Computed values

CH₃CH₂CH₂C(ads) → CH₂CH₂CH₂C(ads) + H(ads) on the Ru(0001) surface was studied in rev-vdW-DF2, where its length of the breaking C-H bond in the transition state equals 1.56 Å, its absolute value of the transition-state imaginary frequency, frozen slab equals 911 cm-1, its transition-state net Bader charge of the adsorbate equals -0.52 e and its zero-point vibrational energy correction to the forward reaction barrier equals -0.13 eV.

CHNH₂(ads) → CNH₂(ads) + H(ads) on the Mo(110) surface was studied in rev-vdW-DF2, where its length of the breaking C-H bond in the transition state equals 1.61 Å, its absolute value of the transition-state imaginary frequency, frozen slab equals 873 cm-1, its transition-state net Bader charge of the adsorbate equals -0.85 e and its zero-point vibrational energy correction to the forward reaction barrier equals -0.12 eV.

CHCHCHO(ads) → CHCHCO(ads) + H(ads) on the Cu(111) surface was studied in rev-vdW-DF2, where its length of the breaking C-H bond in the transition state equals 1.69 Å, its absolute value of the transition-state imaginary frequency, frozen slab equals 642 cm-1, its transition-state net Bader charge of the adsorbate equals -0.68 e and its zero-point vibrational energy correction to the forward reaction barrier equals -0.19 eV.

CHCHCHCHCHO(ads) → CHCHCHCCHO(ads) + H(ads) on the Ir(111) surface was studied in rev-vdW-DF2, where its length of the breaking C-H bond in the transition state equals 1.42 Å, its absolute value of the transition-state imaginary frequency, frozen slab equals 642 cm-1, its transition-state net Bader charge of the adsorbate equals -0.69 e and its zero-point vibrational energy correction to the forward reaction barrier equals -0.17 eV.

Within rev-vdW-DF2, CH₃N(CH₂)CH₃(ads) → CH₃N(CH)CH₃(ads) + H(ads) on the Rh(111) surface is found to have a length of the breaking C-H bond in the transition state of 1.56 Å, an absolute value of the transition-state imaginary frequency, frozen slab of 819 cm-1, a transition-state net Bader charge of the adsorbate of -0.06 e and a zero-point vibrational energy correction to the forward reaction barrier of -0.16 eV.

Within rev-vdW-DF2, the reaction cyclo[CH2CH2CH2CH2CH2CH2CHCH]* → cyclo[CH2CH2CH2CHCH2CH2CHCH]* + H* on Al/Ir-terminated IrAl(110) is found to have a length of the breaking C-H bond in the transition state of 1.64 Å, an absolute value of the transition-state imaginary frequency, frozen slab of 721 cm-1, a transition-state net Bader charge of the adsorbate of -0.28 e and a zero-point vibrational energy correction to the forward reaction barrier of -0.15 eV.

CH₂CH* dissociation to CH₂C* + H* over the Ru/Si-terminated CsCl-type RuSi(110) slab was studied in rev-vdW-DF2, where its length of the breaking C-H bond in the transition state equals 1.62 Å, its absolute value of the transition-state imaginary frequency, frozen slab equals 713 cm-1, its transition-state net Bader charge of the adsorbate equals -1.02 e and its zero-point vibrational energy correction to the forward reaction barrier equals -0.11 eV.

the surface reaction CH₃CCH₂(ads) → CH₂CCH₂(ads) + H(ads) on the Mo/N-terminated (001) plane of β-Mo₂N was studied in rev-vdW-DF2, where its length of the breaking C-H bond in the transition state equals 1.62 Å, its absolute value of the transition-state imaginary frequency, frozen slab equals 825 cm-1, its transition-state net Bader charge of the adsorbate equals -1.04 e and its zero-point vibrational energy correction to the forward reaction barrier equals -0.11 eV.

Within rev-vdW-DF2, formation of cyclo[CCCH₂CH₂CH(O)CH]* and H* from cyclo[CCHCH(O)CH₂CH₂CH]* on the W(110) facet is found to have a length of the breaking C-H bond in the transition state of 1.50 Å, an absolute value of the transition-state imaginary frequency, frozen slab of 965 cm-1, a transition-state net Bader charge of the adsorbate of -1.96 e and a zero-point vibrational energy correction to the forward reaction barrier of -0.13 eV.

Within rev-vdW-DF2, surface decomposition of Ru(C₂H₅)F₄* to Ru(C₂H₄)F₄* + H* on the Al termination of RuAl(100) is found to have a length of the breaking C-H bond in the transition state of 1.55 Å, an absolute value of the transition-state imaginary frequency, frozen slab of 1367 cm-1, a transition-state net Bader charge of the adsorbate of -3.48 e and a zero-point vibrational energy correction to the forward reaction barrier of -0.19 eV.

Within rev-vdW-DF2, the reaction cyclo[CH2CH2CH2CH2CH2CH2]* → cyclo[CH2CH2CH2CH2CH2CH]* + H* on Co(0001) is found to have a length of the breaking C-H bond in the transition state of 1.67 Å, an absolute value of the transition-state imaginary frequency, frozen slab of 819 cm-1, a transition-state net Bader charge of the adsorbate of -0.21 e and a zero-point vibrational energy correction to the forward reaction barrier of -0.15 eV.

the reaction Ni(CH2CHCH2)(Cp)* → Ni(cyclo[CCHCHCHCH])(CH2CHCH2)* + H* on Al/Ni-terminated NiAl(110) was studied in rev-vdW-DF2, where its length of the breaking C-H bond in the transition state equals 1.47 Å, its absolute value of the transition-state imaginary frequency, frozen slab equals 699 cm-1, its transition-state net Bader charge of the adsorbate equals -0.32 e and its zero-point vibrational energy correction to the forward reaction barrier equals -0.17 eV.